Compound  Symmetry  System  Functional  Result
In₂SeS  No. 187  -  DFT-LDA  volume 26.4 Å³/atom
InGa  Aem2  -1.2% uniaxial strain along [001]  GGA-PBE  density of states within about 0.2 eV of the Fermi level 0.260 states/eV per atom; energy relative to the unstrained cell 0.336 meV/atom; uniaxial stress, positive in tension -0.378 GPa